Simulation summary

At the HSE06 on r2SCAN geometries level, a Ga atom (neighbours O at 1.79, 1.83 and 1.88 Å; H at 1.64 Å; nearest metal Ga at 2.94 Å; 1.64 Å from the defect) at an O vacancy holding one H (charge -1; as H on metal; the missing O was bonded to 1 In, 2 Ga and 1 Zn; nearest metals Zn at 1.8 Å, Ga at 2.2 Å, Ga at 2.4 Å, In at 2.5 Å and Ga at 2.9 Å) in amorphous InGaZnO4 (a-InGaZnO4) (remark: such values missed their lab check; a learned potential made the glass; it may ionize in a larger cell; metals trap two of the electrons, and in HSE06 such forms are almost never as stable as charge +1; includes a lasting rearrangement of the glass) shows a C_Q(⁷¹Ga) of 20.4 MHz and an EFG asymmetry parameter η of 0.51.